First-principles data

| compound | space group | method | result |
|---|---|---|---|
| Ni6In2BiSb | #25 | GGA-PBEsol | density of states within about 0.2 eV of the Fermi level 0.579 states/eV per atom |
| Cs2PbF6 | #225 | GGA-PBE | volume 23.7 Å³ per atom |
| YSc2Al3N6 | #38 | r²SCAN | formation energy -1.55 eV per atom |
| Cd4SnSeTe4 | #99 | rev-vdW-DF2 | theoretical band gap 0.00 eV |